Q: What does RPBE give for grain-boundary diffusion of S along the (11$\bar{2}$1)[1$\bar{1}$00] symmetric tilt boundary of hcp Ru (remark: the same calculation in r2SCAN missed its lab check)?
A: The migration energy of the S–vacancy pair on Ru sites along [1$\bar{1}$00] is 1.55 eV, the migration energy of the S–vacancy pair on Ru sites along [11$\bar{2}$$\bar{6}$] is 1.68 eV, the E$_{m}$ of the S interstitial/interstitialcy along [1$\bar{1}$00] is 0.78 eV and the E$_{m}$ of the S interstitial/interstitialcy along [11$\bar{2}$$\bar{6}$] is 0.99 eV.